DFT results

DyTaN2S (P3m1) | r²SCAN (remark: 4f levels left out) | theoretical Kane energy EP of the lowest direct interband transition 0.07 eV
LaTiO2N (I2_12_12_1), gap: HSE06, wavelength: 589, thickness: 500 | r²SCAN | theoretical Kane energy EP of the lowest direct interband transition 0.84 eV
TlGaTe2 (I4/mcm) | r2SCAN+rVV10 | theoretical Kane energy EP of the lowest direct interband transition 0.00 eV
Tl3TaTe4 (I-43m) | r2SCAN+rVV10 | theoretical Kane energy EP of the lowest direct interband transition 0.00 eV
LiMg4Au3Al4O12 (C2/m) | r²SCAN | theoretical Kane energy EP of the lowest direct interband transition 0.14 eV
In2SnSe3 (P3m1) | r2SCAN+rVV10 | theoretical Kane energy EP of the lowest direct interband transition 2.54 eV
Ba3Ti3O6(BO3)2 (P-62m) | r2SCAN+rVV10 | theoretical Kane energy EP of the lowest direct interband transition 0.75 eV
Cd11Ge2Te11 (Pmm2) | r2SCAN+rVV10 | theoretical Kane energy EP of the lowest direct interband transition 1.31 eV
Sr2AgO3 (Cmcm) | r²SCAN | theoretical Kane energy EP of the lowest direct interband transition 0.52 eV
Li2MgSi4Se2S2 (P-3m1) | r2SCAN+rVV10 | theoretical Kane energy EP of the lowest direct interband transition 0.40 eV
La5W2O12 (C2/m) | r2SCAN+U | theoretical Kane energy EP of the lowest direct interband transition 0.00 eV | theoretical offset of the absorption edge above Eg 0.38 eV | birefringence Δn at 589 nm 0.257 | refractive index n (λ = 589 nm) 2.19
FeVO3 (R3c) | r2SCAN+U | theoretical Kane energy EP of the lowest direct interband transition 0.02 eV | theoretical offset of the absorption edge above Eg 0.22 eV | birefringence Δn at 589 nm 0.022 | refractive index n (λ = 589 nm) 2.21